DFT results

| Formula | Space group | Functional | Mean free path of conduction electrons at 300 K with the r2SCAN meta-GGA [nm] |
|---|---|---|---|
| LuAg2In | Fm-3m | phonons alone in r2SCAN, at 300 K | 9.2 |
| Rh2MgSc | Fm-3m | phonons alone in r2SCAN, at 300 K | 22.5 |